A N interstitial (N(i)) in bixbyite In2O3 [Ia-3] (charge 0, spin 1/2, about C1 symmetry, nucleus: In with 5 O at 2.12 to 2.24 Å and 1 N at 2.16 Å, 2.16 Å from the atom with the most spin) was studied in r2SCAN on HSE06 geometries, where its quadrupolar coupling constant CQ of ¹¹⁵In equals -194 MHz and its site spin magnetisation (Voronoi-cell integration) equals 0.005 electrons.

The vacancy–Hf complex (VIn–HfIn) in InGaZnO4 [P2/m] (Ga and Zn ordered in rows, charge -1, spin 1/2, on the In site with 6 O at a mean 2.19 Å and the In site with 6 O at a mean 2.19 Å, about C1 symmetry, nucleus: In with 6 O at 2.13 to 2.21 Å, 5.06 Å from the atom with the most spin) was studied in r2SCAN on HSE06 geometries (remark: the sign means little, as η is near 1), where its quadrupolar coupling constant CQ of ¹¹⁵In equals 145 MHz.